First-principles data

Within PET-OMat-S+D3(BJ) (machine-learned potential), ScAgI4 (P2/m) is found to have a volume of 33.8 Å³/atom. pyrite-type CdS2 (Pa-3) (+1% uniaxial strain along [111]) was studied in DFT-PBEsol, where its static dielectric constant equals 14.4. Within TPSS, cubic Li<sub>2</sub>CaSi (No. 221) is found to have a calculated band gap of 0.00 eV. Within PBE+D3(BJ), trigonal WNb<sub>3</sub>Se<sub>7</sub>Te (No. 156) (-1.5% isotropic strain within the (0001) plane) is found to have a volume of 20.9 Å³/atom. RuPtNi6 (Pmm2) was studied in DFT-PBEsol, where its net magnetic moment equals 0.58 μB/atom. orthorhombic CdSn<sub>5</sub>O<sub>6</sub> (No. 25) (-4.5% isotropic strain within the (001) plane) was studied in PBE+D3(BJ), where its density of states within about 0.4 eV of the Fermi level equals 0.129 states/eV per atom, its energy relative to the unstrained cell equals 39.74 meV/atom and its mean in-plane stress, positive in tension equals -9.167 GPa. Li5Cr2Fe5O12 (C2) was studied in DFT-r2SCAN, where its net magnetic moment equals 0.50 μB/atom. Within DFT (LDA), rhombohedral Ga<sub>3</sub>AlSb<sub>4</sub> (No. 160) is found to have a calculated smallest direct gap of 0.228 eV. Within PBE+U, Na5Fe2Cr5O12 (C2) is found to have a net magnetic moment of 0.12 μB/atom. Within DFT (LDA), hexagonal PbSnP<sub>2</sub> (No. 187) is found to have a formation energy of 0.14 eV/atom. Within DFT-PBEsol, monoclinic RbKH<sub>4</sub>N<sub>2</sub> (No. 6) (ε_[100] = +0.75%, uniaxial) (remark: doubtful) is found to have a hole mass (harmonic mean over directions) of 1.482 m_e. Within GLLB-SC, CdHgZn6S8 (P3m1) is found to have a mean electron effective mass of 0.24 m_e.